Simulation summary

GaMe3 adsorbed on Pt(111), with a quarter layer of O in fcc hollows (2×2), coverage 0.94 per nm², intact / vdW-DF2 (remark: at best metastable, as a reacted form is lower in r2SCAN+rVV10) / shortest bond from adsorbate Ga to surface O: 2.28 Å
GaEt3 adsorbed on aminated monoclinic HfO2(001), with 3.8 bridging NH2 and 3.8 bridging OH per nm², coverage 0.95 per nm², intact / r²SCAN+rVV10 (remark: the surface is metastable, as it has a lower form) / shortest bond from adsorbate Ga to surface O: 2.12 Å / largest change in Ga-C bond length on adsorption: 0.047 Å